First-principles data

Calculations on the Bi₂BaO₄(110) surface (space group No. 15) with r2SCAN+U yield a surface energy γ of 0.28 J m-2.
Calculations on the Mo₉Hf₇Si₈(12-2) surface (space group No. 6) with r2SCAN yield a surface energy γ of 2.39 J m-2.
Calculations on the epsilon-ZrH₂(213) surface with r2SCAN yield a surface energy γ of 1.58 J m-2.
Calculations on the (10-13) surface of BiRhTeO6 (space group P-31c) with r2SCAN (remark: may be polar) yield a surface energy γ of 1.10 J m-2.
With r2SCAN, we obtain for the TiLaSbO₆(2-1-12) surface (space group No. 149) a surface energy γ of 1.03 J m-2.
With r2SCAN+U+rVV10, we obtain for the CuNO₃(10-17) surface (space group No. 167) a surface energy γ of 0.39 J m-2.
With r2SCAN, we obtain for the Ta₄Cu₃O₁₂(321) surface (space group No. 204) a surface energy γ of 1.32 J m-2.
With r2SCAN, we obtain for the HfGa₅ZnN₇(101) surface (space group No. 21) a surface energy γ of 1.86 J m-2.
Calculations on the (102) surface of ScInAl2O6 (space group Pna21) with r2SCAN yield a surface energy γ of 1.62 J m-2.
With r2SCAN+U, we obtain for the W₂Ga₂Cu₃O₁₂(110) surface (space group No. 201) a surface energy γ of 1.46 J m-2.
With r2SCAN, we obtain for the Ga₃FeZn₈O₉N₃(110) surface (space group No. 1) a surface energy γ of 1.25 J m-2.
With r2SCAN, we obtain for the Be₁₂CON₆(01-12) surface (space group No. 148) a surface energy γ of 1.01 J m-2.
With r2SCAN+rVV10, we obtain for the In₂Ag₂SiS₆(111) surface (space group No. 9) a surface energy γ of 0.52 J m-2.
With r2SCAN, we obtain for the CuTiGe(110) surface (space group No. 139) a surface energy γ of 1.59 J m-2.
With r2SCAN, we obtain for the AlFe₃Ta₂Sb(0001) surface (space group No. 160) (without spin polarization) (remark: may be polar) a surface energy γ of 1.71 J m-2.
With r2SCAN+rVV10, we obtain for the HfTe₂(0001) surface (space group No. 186) a surface energy γ of 0.16 J m-2.
Calculations on the Sr₄As₂O(100) surface (space group No. 129) with r2SCAN yield a surface energy γ of 0.59 J m-2.
Calculations on the InTi₂N MAX phase(10-11) surface with r2SCAN yield a surface energy γ of 1.69 J m-2.
Calculations on the ScLa₅(001) surface (space group No. 63) with LDA yield a surface energy γ of 0.91 J m-2.
With r2SCAN, we obtain for the CoTiGe(111) surface (space group No. 216) a surface energy γ of 1.71 J m-2.
With r2SCAN, we obtain for the (100) surface of L10 FePt (space group P4/mmm) a surface energy γ of 2.26 J m-2.
Calculations on the 2H-InCuO₂(20-21) surface with r2SCAN (remark: may be polar) yield a surface energy γ of 1.11 J m-2.
Calculations on the Ga₂InTe₃(001) surface (space group No. 12) with r2SCAN+rVV10 yield a surface energy γ of 0.09 J m-2.
With r2SCAN, we obtain for the Mo₂VSi₆(131) surface (space group No. 21) a surface energy γ of 2.08 J m-2.
With r2SCAN, we obtain for the Ni₃Mg₂O₆(10-1) surface (space group No. 12) a surface energy γ of 0.85 J m-2.
Calculations on the TaLaO₄(100) surface (space group No. 61) with r2SCAN yield a surface energy γ of 1.06 J m-2.
With r2SCAN+rVV10, we obtain for the (1-21) surface of Se5S (space group P1) a surface energy γ of 0.24 J m-2.
Calculations on the HfThO₄(010) surface (space group No. 15) with r2SCAN yield a surface energy γ of 1.09 J m-2.
With r2SCAN, we obtain for the Ga₆RuFe(201) surface (space group No. 65) (without spin polarization) a surface energy γ of 1.42 J m-2.
Calculations on the SnGaNi(112) surface (space group No. 129) (without spin polarization) with r2SCAN yield a surface energy γ of 0.91 J m-2.
With r2SCAN, we obtain for the TaHf₂Si₂(111) surface (space group No. 127) a surface energy γ of 2.46 J m-2.
With r2SCAN, we obtain for the (001) surface of La2WO6 (space group Ccce) a surface energy γ of 0.84 J m-2.